Simulation summary

compound	system	method	remark	result
H_i in the interfacial region of Al2O3 on Ge(001)	2.2 Å into the Ge from interface 2, the lower (001) face of Ge against Al2O3, bonded to 1 O at charge +1, bonded to 1 Ge at charge -1	HSE06	one site in one model; one charge is only metastable; its depth differs with its charge; this method missed its lab check	defect level (+1/-1) above EV of a-Al2O3 3.22 eV; thermodynamic transition level (+1/-1), energy below the conduction band minimum of amorphous Al2O3 2.21 eV
O vacancy with 2 N in place of 2 O beside it near the interface of amorphous Al2O3 on amorphous SiO2	1.2 Å from interface 1 on the amorphous Al2O3 side	HISS	one site in one model; includes a wider rearrangement of the stack; an unsure charge correction; the same calculation in HSE06 missed its lab check	defect level (0/-1) above EV of a-Al2O3 4.49 eV; defect level (-1/-2) above EV of a-Al2O3 5.05 eV
As on Ga's site near the interface of Al2O3 on cation-terminated In0.5Ga0.5As(001)	0.6 Å into the In0.5Ga0.5As from interface 1, the upper cation-terminated (001) face of In0.5Ga0.5As against Al2O3, at a site bonded to 2 As + 2 O	HSE06	one site in one model; a metastable level; not converged with the cell's size; this method missed its lab check	defect level (+1/0) above EV of a-Al2O3 2.63 eV; thermodynamic transition level (+1/0), energy below the conduction band minimum of amorphous Al2O3 2.81 eV
H at an interstitial site near the interface between (001)-oriented bixbyite In2O3 and an amorphous Al2O3 overlayer	0.9 Å into the bixbyite In2O3 from interface 1, bonded to 1 O at charge +1, bonded to 1 Al + 1 In at charge -1	HSE06	one site in one model; one charge is only metastable; includes a wider rearrangement of the stack; its depth differs with its charge; this method missed its lab check	defect level (+1/-1) above EV of a-Al2O3 4.25 eV; thermodynamic transition level (+1/-1), energy below the conduction band minimum of amorphous Al2O3 1.19 eV
N on O's site near the interface of amorphous Al2O3 on amorphous InGa3Zn2O8	6.3 Å into the amorphous InGa3Zn2O8 from interface 1, at a site bonded to 1 Ga + 2 In + 1 Zn	HSE06	one site in one model; the glass itself may hold the carrier; includes a wider rearrangement of the stack; not converged with the cell's size; an unsure charge correction; this method missed its lab check	defect level (+3/-1) above EV of a-Al2O3 2.17 eV; thermodynamic transition level (+3/-1), energy below the conduction band minimum of amorphous Al2O3 3.27 eV
Mo replacing Al near the interface of amorphous Al2O3 on a single MoS2 layer	2.3 Å from interface 1 in a-Al2O3, coordinated by 4 O	HSE06+D3(BJ)	one site in one model; includes a wider rearrangement of the stack; not converged with the cell's size; this method missed its lab check	defect level (+2/+1) above EV of a-Al2O3 1.64 eV; thermodynamic transition level (+2/+1), energy below the conduction band minimum of amorphous Al2O3 3.80 eV
oxygen vacancy (V_O) close to the interface between amorphous HfO2 and amorphous Al2O3	1.9 Å from interface 1 in a-HfO2, coordinated by 3 Hf	HSE06	one site in one model; a metastable level; this method missed its lab check	defect level (0/-1) above EV of a-Al2O3 4.61 eV; thermodynamic transition level (0/-1), energy below the conduction band minimum of amorphous Al2O3 0.82 eV; defect level (-1/-2) above EV of a-HfO2 4.45 eV; thermodynamic transition level (-1/-2), energy below the conduction band minimum of amorphous HfO2 1.10 eV; defect level (-1/-2) above EV of a-Al2O3 4.61 eV; thermodynamic transition level (-1/-2), energy below the conduction band minimum of amorphous Al2O3 0.83 eV
O vacancy near the interface of orthorhombic Hf0.5Zr0.5O2(100) on amorphous Al2O3	o-Hf0.5Zr0.5O2, 5.8 Å from interface 2, 2×Hf + 1×Zr coordination	HSE06	one site in one model; this method missed its lab check	defect level (+1/0) above EV of a-Al2O3 3.53 eV; thermodynamic transition level (+1/0), energy below the conduction band minimum of amorphous Al2O3 1.91 eV